Simulation summary

Li4VO4F [Cc] by r²SCAN => mass density 2.59 g/cm3, energy relative to competing phases 8 meV atom⁻¹, cohesive energy per atom 4.99 eV per atom
monoclinic strontium metatantalate [No. 15], nonmagnetic calculation by PBE => mass density 7.39 g/cm3, cohesive energy per atom 7.07 eV per atom
orthorhombic Mn2PN3 [No. 36] by r2SCAN+rVV10 => mass density 4.65 g/cm3, energy relative to competing phases -139 meV atom⁻¹, cohesive energy per atom 4.87 eV per atom
cubic Lu3TlC [No. 221] by r²SCAN => mass density 11.49 g/cm3, energy relative to competing phases -176 meV atom⁻¹, cohesive energy per atom 5.18 eV per atom, density of states at the Fermi energy 0.05 per eV per atom